DFT results

formula	space group	case	theory	result
KSnSb	R-3m	temperature: 300, bands: hse06, carriers: electrons, doping: 19	perturbation theory (r2SCAN)	electronic permittivity, as AMSET was given it 9.8
In4AsSe3 (1 1 0)	Pm-3m	-	r2SCAN meta-GGA	surface energy 0.35 J/m2
Cd2SeS	R3m	-	r2SCAN meta-GGA	shear modulus 16 GPa; Young's modulus 44 GPa
Ag2CuAsS4	I-42m	temperature: 300	r2SCAN meta-GGA	lattice thermal conductivity along c at 300 K by the Boltzmann equation in r2SCAN 0.51 W/(m K)
In2SnTa2O6	Cmcm	-	r2SCAN+rVV10	contrast of the reflectance between polarisations at 633 nm 65 points
CsAcSiO4	P2_12_12_1	temperature: 300	r2SCAN meta-GGA	lattice thermal conductivity in its best direction at 300 K by the Boltzmann equation in r2SCAN 1.32 W/(m K); mean lattice thermal conductivity with one isotope of each element at 300 K by the Boltzmann equation in r2SCAN 1.24 W/(m K); share of the heat-carrying phonons' scattering that is by four-phonon collisions at 300 K by the Boltzmann equation in r2SCAN 11.0 %; free path beyond which half of the heat is carried at 300 K by the Boltzmann equation in r2SCAN 9.5 nm; lattice thermal conductivity along a at 300 K by the Boltzmann equation in r2SCAN 1.22 W/(m K); lattice thermal conductivity along b at 300 K by the Boltzmann equation in r2SCAN 1.32 W/(m K)
Ca3Be3Te2O12 (1 0 0)	Ia-3d	-	r2SCAN meta-GGA	surface energy 1.72 J/m2
Y2Mn3Fe	R-3m	-	r2SCAN meta-GGA	volume 19.4 Å³/atom
NaInPb2	P4/mmm	-	r2SCAN meta-GGA	magnetic moment 0.00 μB/atom
YScSe2	Fd-3m	-	r2SCAN meta-GGA	bulk modulus 86 GPa
ScSeBr	Pmmn	-	r2SCAN+rVV10	bulk modulus 29 GPa
In7Se2S7	P3m1	-	r2SCAN+rVV10, from the optical spectrum	plasma energy of the free electrons 2.17 eV